| Formula | System | Functional | Remark | Result |
|---|---|---|---|---|
| clean α-Al2O3(0001) surface | Ta atom (bonded to 5 Cl, and to 3 O of the surface) of intact adsorbed TaCl5, coverage = 0.73/nm2 | r2SCAN+rVV10 | - | minimum Ta–Cl bond length 2.36 angstrom; max. Ta-Cl bond distance 2.61 angstrom; d_min(Ta_ads–O_surf) 2.12 angstrom; maximum Ta–O bond distance to the substrate 2.35 angstrom; vertical distance above the highest heavy atom of the adsorbate-free surface 1.7 angstrom |
| Mo(110) slab with a p(2×1) array of O adatoms in threefold-coordinated hollows (½ monolayer) | Ta atom (bonded to 5 Cl, and to O of the surface) of intact adsorbed TaCl5, coverage = 0.89/nm2 | r2SCAN+rVV10 | at best metastable, as a reacted form is lower | minimum Ta–Cl bond length 2.25 angstrom; max. Ta-Cl bond distance 2.67 angstrom; d(Ta–O_surf) 1.96 angstrom; vertical distance above the highest heavy atom of the adsorbate-free surface 2.2 angstrom |
| amorphous SiO2 with 4.1 OH per nm² | Ta atom (bonded to 5 Cl, and to O of the surface) of intact adsorbed TaCl5, coverage 0.69 per nm² | r2SCAN+rVV10 | one small patch, and a learned potential made the glass; the surface is metastable, as it has a lower form | minimum Ta–Cl bond length 2.26 angstrom; max. Ta-Cl bond distance 2.41 angstrom; d(Ta–O_surf) 2.24 angstrom; vertical distance above the highest heavy atom of the adsorbate-free surface 2.1 angstrom |
| bare CoSi2(111), ending in a Si-Co-Si trilayer | Ta atom (in Cl3Ta; bonded to 3 Cl, and to 4 Si and 3 Co of the surface) of reacted TaCl5 (split into Cl3Ta (on Co and Si), Cl (on Si) and Cl (on Co and Si)), coverage 0.91 per nm² | r2SCAN+rVV10 | other products may be lower | minimum Ta–Cl bond length 2.31 angstrom; max. Ta-Cl bond distance 2.72 angstrom; d_min(Ta_ads–Si_surf) 2.49 angstrom; maximum Ta–Si bond distance to the substrate 2.89 angstrom; d_min(Ta_ads–Co_surf) 2.60 angstrom; maximum Ta–Co bond distance to the substrate 2.80 angstrom |
| bare C54-TiSi2(001) | Ta atom (bonded to 5 Cl, and to 2 Si and 2 Ti of the surface) of intact adsorbed TaCl5, coverage 0.64 per nm² | r2SCAN+rVV10 | the thin slab distorts; the surface is metastable, as it has a lower form; at best metastable, as a reacted form is lower | minimum Ta–Cl bond length 2.40 angstrom; max. Ta-Cl bond distance 2.66 angstrom; d(Ta–Si_surf) 2.55 angstrom; d(Ta–Ti_surf) 3.13 angstrom; vertical distance above the highest heavy atom of the adsorbate-free surface 2.1 angstrom |